DFT results

Crystal, Symmetry, Method, Atomic volume [Å3/atom]
orthorhombic CoCsNpS3, "Cmcm, no. 63", r²SCAN+rVV10, 25.9